Computed values

ZnAl2Te2Se2 [P1] | r2SCAN+rVV10 and r2SCAN | electron Frohlich coupling: 0.448 | electron polaron binding: 15 meV | electron polaron mass: 0.27 m_e | hole Frohlich coupling: 0.835 | hole polaron binding: 28 meV | hole polaron mass: 0.82 m_e
Er2O2Se [P-3m1] | r²SCAN | electron Frohlich coupling: 1.59 | electron polaron binding: 83 meV | electron polaron mass: 0.83 m_e | hole Frohlich coupling: 1.92 | hole polaron binding: 101 meV | hole polaron mass: 1.2 m_e
BaZnF4 [Cmc21] | r²SCAN | electron Frohlich coupling: 4.76 | electron polaron binding: 192 meV | electron polaron mass: 1.8 m_e | mean longitudinal polar phonon: 38 meV
Ba5Ga4Se10 [Fmm2] | r2SCAN+rVV10 and r2SCAN | electron Frohlich coupling: 2.15 | electron polaron binding: 41 meV | electron polaron mass: 0.96 m_e | hole Frohlich coupling: 4.01 | hole polaron binding: 77 meV | mean longitudinal polar phonon: 18 meV
YScS3 [Pnma] | r²SCAN | electron Frohlich coupling: 1.84 | electron polaron binding: 79 meV | electron polaron mass: 1.8 m_e | hole Frohlich coupling: 1.36 | hole polaron binding: 58 meV | hole polaron mass: 0.79 m_e
Na3Mg(CO3)(PO4) [P21/m] | r²SCAN | electron Frohlich coupling: 3.47 | electron polaron binding: 206 meV | electron polaron mass: 1.3 m_e | mean longitudinal polar phonon: 56 meV
Zn2Sn3O8 [C2/m] | r²SCAN | electron Frohlich coupling: 1.33 | electron polaron binding: 81 meV | electron polaron mass: 0.33 m_e | hole Frohlich coupling: 4.64 | hole polaron binding: 303 meV | mean longitudinal polar phonon: 60 meV
potassium tetrathioantimonate [Cmc21] | r2SCAN+rVV10 and r2SCAN | electron Frohlich coupling: 2.76 | electron polaron binding: 70 meV | electron polaron mass: 1.4 m_e | hole Frohlich coupling: 3.84 | hole polaron binding: 100 meV | hole polaron mass: 4.0 m_e
lithium niobate-type zinc metagermanate | r²SCAN | electron Frohlich coupling: 1.23 | electron polaron binding: 92 meV | electron polaron mass: 0.32 m_e | hole Frohlich coupling: 4.32 | hole polaron binding: 338 meV | hole polaron mass: 9.8 m_e
CdIn2SiAs4 [I-42m] | r2SCAN+rVV10 and r2SCAN | electron Frohlich coupling: 0.082 | electron polaron binding: 2.2 meV | electron polaron mass: 0.049 m_e | hole Frohlich coupling: 0.247 | hole polaron binding: 6.6 meV | mean longitudinal polar phonon: 27 meV
sodium metaphosphate [P-1] | r²SCAN | electron Frohlich coupling: 2.72 | electron polaron binding: 180 meV | electron polaron mass: 0.92 m_e | hole Frohlich coupling: 14.0 | mean longitudinal polar phonon: 64 meV
Ag4CdGe2S7 [Cc] | r²SCAN | electron Frohlich coupling: 0.525 | electron polaron binding: 13 meV | electron polaron mass: 0.19 m_e | hole Frohlich coupling: 1.54 | hole polaron binding: 40 meV | hole polaron mass: 1.8 m_e